Calculated properties

theta-Al2O3, (100) face, 17.4 Å thick film by r²SCAN => IP 7.11 eV
ScGaO3 (R3c, rhombohedral), (11-20) face, 5.2 Å thick film by PBEsol => IP 6.59 eV